DFT results

α-Al<sub>2</sub>O<sub>3</sub>, Co at the Al position, charge -2, spin 1, about C3 symmetry, nucleus: Al with 6 O at 1.78 to 2.00 Å, 3.56 Å from the atom with the most spin, mean of 3 alike / HSE06 (remark: the isotropic part lacks core polarization) / principal ²⁷Al hyperfine value (smallest in size): 0.17 MHz / principal ²⁷Al hyperfine value (middle in size): 0.49 MHz / principal ²⁷Al hyperfine value (largest in size): 1.60 MHz